Simulation summary

Within CCSD(T)//ωB97X-D3(BJ), the gas-phase dissociative electron attachment e⁻ + Nb(SiH3)Cl4 → NbCl4 + SiH3⁻ (remark: not checked against measurements) is found to have a thermodynamic threshold energy at 0 K of 0.08 eV.